RPBE on rescaled r2SCAN geometries gives Cu3Al (Pmmn) (with the a axis shorter than b) (remark: not checked against measurements) a ballistic conductance per cross-sectional area of the bulk crystal for [100] transport at 300 K of 1.01 ×10¹⁵ S/m².

DFT-r2SCAN gives ScAl (Pm-3m) (remark: not checked against measurements) a ballistic conductance per cross-sectional area of the bulk crystal for [111] transport at 300 K of 0.380 ×10¹⁵ S/m².